| compound | space group | method | formation energy [eV/atom] |
|---|---|---|---|
| Ca$_{2}$ScBiO$_{6}$ | #14 | DFT (PBEsol) | -2.53 |